[PBEsol] Cs2KRbTe2Se4 [Cm, #8] (remark: doubtful): average electron effective mass = 0.68 m_e
[HSE06] CsI2F [P4/mmm, #123]: average electron effective mass = 0.35 m_e